Relaxed structures from a DFT study of cyclo[CCHCHCHCHCH] adsorbed on Ir(100)

They can include metastable forms and reference structures, such as a clean host or a free molecule. Learned potentials proposed many of the starting structures, and made any amorphous part.

A slab (C6H5Ir80), relaxed in rev-vdW-DF2 with the first 48 atoms held:
91
Lattice="10.9144 0 0 0 10.9144 0 0 0 25" pbc="T T F"
Ir 0 0 6
Ir 2.729 0 6
Ir 5.457 0 6
Ir 8.186 0 6
Ir 0 2.729 6
Ir 2.729 2.729 6
Ir 5.457 2.729 6
Ir 8.186 2.729 6
Ir 0 5.457 6
Ir 2.729 5.457 6
Ir 5.457 5.457 6
Ir 8.186 5.457 6
Ir 0 8.186 6
Ir 2.729 8.186 6
Ir 5.457 8.186 6
Ir 8.186 8.186 6
Ir 1.364 1.364 7.929
Ir 4.093 1.364 7.929
Ir 6.822 1.364 7.929
Ir 9.55 1.364 7.929
Ir 1.364 4.093 7.929
Ir 4.093 4.093 7.929
Ir 6.822 4.093 7.929
Ir 9.55 4.093 7.929
Ir 1.364 6.822 7.929
Ir 4.093 6.822 7.929
Ir 6.822 6.822 7.929
Ir 9.55 6.822 7.929
Ir 1.364 9.55 7.929
Ir 4.093 9.55 7.929
Ir 6.822 9.55 7.929
Ir 9.55 9.55 7.929
Ir 0 0 9.859
Ir 2.729 0 9.859
Ir 5.457 0 9.859
Ir 8.186 0 9.859
Ir 0 2.729 9.859
Ir 2.729 2.729 9.859
Ir 5.457 2.729 9.859
Ir 8.186 2.729 9.859
Ir 0 5.457 9.859
Ir 2.729 5.457 9.859
Ir 5.457 5.457 9.859
Ir 8.186 5.457 9.859
Ir 0 8.186 9.859
Ir 2.729 8.186 9.859
Ir 5.457 8.186 9.859
Ir 8.186 8.186 9.859
Ir 1.36 1.364 11.802
Ir 4.093 1.368 11.809
Ir 6.825 1.37 11.806
Ir 9.551 1.365 11.808
Ir 1.363 4.085 11.8
Ir 4.09 4.094 11.834
Ir 6.803 4.117 11.832
Ir 9.548 4.089 11.805
Ir 1.375 6.819 11.819
Ir 4.11 6.812 11.846
Ir 6.821 6.829 11.836
Ir 9.556 6.819 11.808
Ir 4.093 9.538 11.839
Ir 6.812 9.542 11.818
Ir 1.369 9.55 11.815
Ir 9.558 9.553 11.804
Ir 0.003 0 13.632
Ir 2.724 0.013 13.636
Ir 5.461 0.03 13.63
Ir 8.19 0.005 13.632
Ir 2.716 2.71 13.634
Ir 5.46 2.71 13.633
Ir 8.187 2.726 13.635
Ir 10.909 2.722 13.631
Ir 8.223 5.454 13.627
Ir 10.912 5.45 13.625
Ir 0.004 8.19 13.632
Ir 8.238 8.202 13.626
Ir 2.638 5.421 13.73
Ir 2.733 8.18 13.69
Ir 5.547 8.265 13.788
Ir 5.542 5.431 13.854
C 3.647 5.971 15.319
C 3.411 7.413 15.592
C 4.625 8.206 15.819
C 4.805 5.293 15.856
C 6 6.094 15.922
C 5.906 7.564 15.864
H 4.769 4.265 16.222
H 4.518 9.212 16.23
H 2.565 7.598 16.271
H 6.749 8.124 16.276
H 6.908 5.665 16.352

A slab (C6H5Ir80), relaxed in rev-vdW-DF2 with the first 48 atoms held:
91
Lattice="10.9144 0 0 0 10.9144 0 0 0 25" pbc="T T F"
Ir 0 0 6
Ir 2.729 0 6
Ir 5.457 0 6
Ir 8.186 0 6
Ir 0 2.729 6
Ir 2.729 2.729 6
Ir 5.457 2.729 6
Ir 8.186 2.729 6
Ir 0 5.457 6
Ir 2.729 5.457 6
Ir 5.457 5.457 6
Ir 8.186 5.457 6
Ir 0 8.186 6
Ir 2.729 8.186 6
Ir 5.457 8.186 6
Ir 8.186 8.186 6
Ir 1.364 1.364 7.929
Ir 4.093 1.364 7.929
Ir 6.822 1.364 7.929
Ir 9.55 1.364 7.929
Ir 1.364 4.093 7.929
Ir 4.093 4.093 7.929
Ir 6.822 4.093 7.929
Ir 9.55 4.093 7.929
Ir 1.364 6.822 7.929
Ir 4.093 6.822 7.929
Ir 6.822 6.822 7.929
Ir 9.55 6.822 7.929
Ir 1.364 9.55 7.929
Ir 4.093 9.55 7.929
Ir 6.822 9.55 7.929
Ir 9.55 9.55 7.929
Ir 0 0 9.859
Ir 2.729 0 9.859
Ir 5.457 0 9.859
Ir 8.186 0 9.859
Ir 0 2.729 9.859
Ir 2.729 2.729 9.859
Ir 5.457 2.729 9.859
Ir 8.186 2.729 9.859
Ir 0 5.457 9.859
Ir 2.729 5.457 9.859
Ir 5.457 5.457 9.859
Ir 8.186 5.457 9.859
Ir 0 8.186 9.859
Ir 2.729 8.186 9.859
Ir 5.457 8.186 9.859
Ir 8.186 8.186 9.859
Ir 6.797 1.346 11.832
Ir 1.372 1.355 11.818
Ir 4.085 1.364 11.836
Ir 9.544 1.368 11.807
Ir 1.361 4.101 11.804
Ir 4.095 4.099 11.808
Ir 6.826 4.09 11.805
Ir 9.549 4.094 11.808
Ir 1.364 6.826 11.815
Ir 4.096 6.833 11.819
Ir 6.83 6.82 11.8
Ir 9.551 6.817 11.802
Ir 6.82 9.548 11.834
Ir 1.376 9.55 11.839
Ir 4.103 9.568 11.845
Ir 9.546 9.55 11.809
Ir 8.205 0.002 13.633
Ir 10.885 0.004 13.63
Ir 8.188 2.729 13.635
Ir 10.909 2.733 13.632
Ir 2.713 2.78 13.626
Ir 5.46 2.765 13.627
Ir 0 5.461 13.632
Ir 2.724 5.462 13.632
Ir 5.464 5.455 13.625
Ir 8.193 5.452 13.632
Ir 8.205 8.173 13.633
Ir 10.902 8.181 13.636
Ir 5.495 8.095 13.73
Ir 2.736 8.191 13.69
Ir 2.651 0.09 13.787
Ir 5.483 0.083 13.855
C 4.947 9.108 15.318
C 3.506 8.872 15.592
C 2.712 10.085 15.82
C 3.354 0.452 15.864
C 4.823 0.546 15.923
C 5.626 10.266 15.858
H 1.707 9.978 16.231
H 6.653 10.23 16.225
H 2.792 1.295 16.275
H 3.321 8.024 16.27
H 5.251 1.454 16.352

A slab (C6H5Ir80), relaxed in rev-vdW-DF2 with the first 48 atoms held:
91
Lattice="10.9144 0 0 0 10.9144 0 0 0 25" pbc="T T F"
Ir 0 0 6
Ir 2.729 0 6
Ir 5.457 0 6
Ir 8.186 0 6
Ir 0 2.729 6
Ir 2.729 2.729 6
Ir 5.457 2.729 6
Ir 8.186 2.729 6
Ir 0 5.457 6
Ir 2.729 5.457 6
Ir 5.457 5.457 6
Ir 8.186 5.457 6
Ir 0 8.186 6
Ir 2.729 8.186 6
Ir 5.457 8.186 6
Ir 8.186 8.186 6
Ir 1.364 1.364 7.929
Ir 4.093 1.364 7.929
Ir 6.822 1.364 7.929
Ir 9.55 1.364 7.929
Ir 1.364 4.093 7.929
Ir 4.093 4.093 7.929
Ir 6.822 4.093 7.929
Ir 9.55 4.093 7.929
Ir 1.364 6.822 7.929
Ir 4.093 6.822 7.929
Ir 6.822 6.822 7.929
Ir 9.55 6.822 7.929
Ir 1.364 9.55 7.929
Ir 4.093 9.55 7.929
Ir 6.822 9.55 7.929
Ir 9.55 9.55 7.929
Ir 0 0 9.859
Ir 2.729 0 9.859
Ir 5.457 0 9.859
Ir 8.186 0 9.859
Ir 0 2.729 9.859
Ir 2.729 2.729 9.859
Ir 5.457 2.729 9.859
Ir 8.186 2.729 9.859
Ir 0 5.457 9.859
Ir 2.729 5.457 9.859
Ir 5.457 5.457 9.859
Ir 8.186 5.457 9.859
Ir 0 8.186 9.859
Ir 2.729 8.186 9.859
Ir 5.457 8.186 9.859
Ir 8.186 8.186 9.859
Ir 1.362 1.366 11.834
Ir 4.074 1.388 11.832
Ir 6.819 1.36 11.805
Ir 9.549 1.356 11.8
Ir 1.381 4.083 11.845
Ir 4.092 4.1 11.836
Ir 6.827 4.091 11.808
Ir 9.56 4.09 11.818
Ir 1.364 6.81 11.839
Ir 4.083 6.814 11.818
Ir 6.829 6.825 11.804
Ir 9.554 6.822 11.814
Ir 9.546 9.55 11.802
Ir 1.364 9.554 11.809
Ir 4.096 9.556 11.806
Ir 6.822 9.551 11.808
Ir 5.494 2.726 13.627
Ir 8.182 2.722 13.625
Ir 5.509 5.473 13.626
Ir 8.19 5.462 13.631
Ir 2.732 8.216 13.63
Ir 5.461 8.191 13.632
Ir 8.189 8.186 13.631
Ir 10.91 8.199 13.635
Ir 2.731 10.895 13.633
Ir 5.458 10.912 13.635
Ir 8.18 10.908 13.631
Ir 10.901 10.896 13.634
Ir 10.823 2.693 13.73
Ir 0.004 5.451 13.689
Ir 2.818 5.536 13.788
Ir 2.813 2.703 13.854
C 0.913 3.245 15.321
C 0.678 4.686 15.593
C 1.893 5.479 15.82
C 2.073 2.567 15.855
C 3.268 3.368 15.923
C 3.173 4.837 15.865
H 2.036 1.539 16.221
H 1.786 6.485 16.229
H 10.745 4.874 16.27
H 4.016 5.397 16.277
H 4.175 2.938 16.353

A slab (C6H5Ir80), relaxed in rev-vdW-DF2 with the first 48 atoms held:
91
Lattice="10.9144 0 0 0 10.9144 0 0 0 25" pbc="T T F"
Ir 0 0 6
Ir 2.729 0 6
Ir 5.457 0 6
Ir 8.186 0 6
Ir 0 2.729 6
Ir 2.729 2.729 6
Ir 5.457 2.729 6
Ir 8.186 2.729 6
Ir 0 5.457 6
Ir 2.729 5.457 6
Ir 5.457 5.457 6
Ir 8.186 5.457 6
Ir 0 8.186 6
Ir 2.729 8.186 6
Ir 5.457 8.186 6
Ir 8.186 8.186 6
Ir 1.364 1.364 7.929
Ir 4.093 1.364 7.929
Ir 6.822 1.364 7.929
Ir 9.55 1.364 7.929
Ir 1.364 4.093 7.929
Ir 4.093 4.093 7.929
Ir 6.822 4.093 7.929
Ir 9.55 4.093 7.929
Ir 1.364 6.822 7.929
Ir 4.093 6.822 7.929
Ir 6.822 6.822 7.929
Ir 9.55 6.822 7.929
Ir 1.364 9.55 7.929
Ir 4.093 9.55 7.929
Ir 6.822 9.55 7.929
Ir 9.55 9.55 7.929
Ir 0 0 9.859
Ir 2.729 0 9.859
Ir 5.457 0 9.859
Ir 8.186 0 9.859
Ir 0 2.729 9.859
Ir 2.729 2.729 9.859
Ir 5.457 2.729 9.859
Ir 8.186 2.729 9.859
Ir 0 5.457 9.859
Ir 2.729 5.457 9.859
Ir 5.457 5.457 9.859
Ir 8.186 5.457 9.859
Ir 0 8.186 9.859
Ir 2.729 8.186 9.859
Ir 5.457 8.186 9.859
Ir 8.186 8.186 9.859
Ir 1.359 1.357 11.825
Ir 4.088 1.363 11.809
Ir 6.815 1.363 11.822
Ir 9.543 1.373 11.848
Ir 1.357 4.092 11.812
Ir 4.096 4.1 11.804
Ir 6.839 4.082 11.829
Ir 9.552 4.085 11.836
Ir 1.364 6.829 11.812
Ir 4.094 6.825 11.808
Ir 6.821 6.823 11.808
Ir 9.553 6.821 11.822
Ir 4.092 9.546 11.804
Ir 1.365 9.551 11.813
Ir 6.83 9.56 11.814
Ir 9.557 9.562 11.821
Ir 2.753 2.735 13.619
Ir 5.438 2.73 13.626
Ir 0.012 5.478 13.637
Ir 2.735 5.464 13.634
Ir 5.451 5.462 13.635
Ir 8.182 5.479 13.637
Ir 0.005 8.199 13.639
Ir 2.733 8.186 13.635
Ir 5.451 8.184 13.634
Ir 8.183 8.171 13.629
Ir 2.733 10.908 13.636
Ir 5.428 10.907 13.631
Ir 0.067 2.794 13.736
Ir 8.127 10.817 13.698
Ir 0.006 10.885 13.744
Ir 8.129 2.796 13.767
C 10.298 1.286 15.176
C 8.838 1.361 15.301
H 8.28 0.353 15.536
C 0.169 2.269 15.886
C 8.211 2.5 15.95
H 1.218 2.059 16.105
H 7.174 2.403 16.283
C 10.419 3.31 16.643
C 9.058 3.44 16.648
H 0.127 4.012 17.201
H 8.578 4.249 17.202
